DFT-PBE gives Ba3ZrSn2O9 in P-3m1 an energy of formation of -2.56 eV/atom.
DFT (LDA) gives RuPt2NiSi2 in R-3m (using the CoPt2NiSi2 cell parameters) a mean distance to the nearest neighbour of 2.373 Å and a mean distance from the Ru site to its 8 nearest neighbours of 2.529 Å.
MACE-MPA-0 (machine-learned potential) predicts that Mn5CuSe6 in R-3 (remark: not the ground state) has a shear modulus (Hill average) of 19.29 GPa, a Young's modulus (Hill average) of 51.95 GPa, an elastic constant C11 of 84.79 GPa, an elastic constant C12 of 47.68 GPa, an elastic constant C13 of 37.00 GPa and an elastic constant C33 of 94.31 GPa.
SevenNet-0+D3(BJ) (machine-learned potential) predicts that Ru2SnSeS2 in Pc (+2% biaxial strain parallel to (010)) has an energy relative to the unstrained cell of 4.551 meV/atom and a mean in-plane stress, positive in tension of 2.082 GPa.
hybrid DFT (HSE06) gives MgZnTi2O6 in C2/c a computed band gap of 5.26 eV.
PBE+D3(BJ) predicts that TaSnS3Te in P3m1 has an energy of formation of -0.48 eV/atom.
DFT (r2SCAN) predicts that SnCSi in Cm (remark: doubtful: it includes the strain energy of another functional's geometry) has an energy of formation of 0.41 eV/atom.
DFT-PBEsol gives Mg2Cd3Zn3O8 in P3m1 (-1.2% biaxial strain parallel to (11-20)) (remark: doubtful: the gap is so narrow that the bands may be inverted) a hole mass (harmonic mean over directions) of 0.588 m_e.
GFN1-xTB (tight binding) gives ordered ZrS0.5Se1.5 in P3m1 (remark: doubtful: it relaxed to a cell whose proportions differ from the given one's by over 8%) an elastic constant C33 of 68.82 GPa, an elastic constant C44 of 2.77 GPa and a Poisson's ratio (Hill average) of 0.378.
PET-OMat-S (machine-learned potential) predicts that AgCu7O4 in C2/m (+1.5% biaxial strain parallel to (001)) has a volume of 13.8 Å³/atom.
DFT (LDA) predicts that Ga2AlSb3 in P3m1 has a volume of 28.1 Å³/atom.
DFT-PBEsol gives perovskite strontium ferrate(IV) (without spin polarization) an energy relative to the ferromagnetic start of 922.5 meV per Fe atom.